near-interface V_Si at SiO$_2$/relaxed Si$_{0.75}$Ge$_{0.25}$(001), 3.8 Å into the Si0.75Ge0.25 from interface 1, at a site bonded to 1 Ge + 3 Si / r²SCAN (remark: one site in one model; one charge is only metastable; includes a wider rearrangement of the stack; the carrier is trapped on other atoms nearby; its rebonding leaves an atom further out short of a bond; the defect moves or rebonds away from this site; not converged with the cell's size; the same calculation in HSE06 missed its lab check) / transition level above valence band of Si0.75Ge0.25 (-1/-2) 0.86 eV